First-principles data

The vacancy-vacancy pair (VO–VO) in α-SnO [#129] (charge 0, atom: Sn with 2 O at 2.30 to 2.33 Å, 2.1 Å from the defect) was studied in r2SCAN ΔSCF (remark: such values missed their lab check, which had only other elements), where its initial-state term of ΔE_B(Sn 3d) (defective minus perfect crystal) equals -0.20 eV. The sulfur-tin pair (SSi–SnSi) in Si-I (charge +2, atom: Sn with 3 Si at 2.53 Å and 1 S at 2.69 Å, part of the defect) was studied in r2SCAN ΔSCF (remark: such values missed their lab check, which had only other elements; one k-point can split like atoms by about 0.3 eV), where its Sn 3d BE shift due to initial-state effects, relative to the Sn-on-Si defect at q = 0 equals 1.34 eV. Re substituting for Sn in rutile SnO₂ (charge +3, atom: Sn with 6 O at 2.02 to 2.23 Å, 3.2 Å from the defect) was studied in r2SCAN ΔSCF (remark: such values missed their lab check, which had only other elements), where its initial-state term of ΔE_B(Sn 3d) (defective minus perfect crystal) equals 1.52 eV.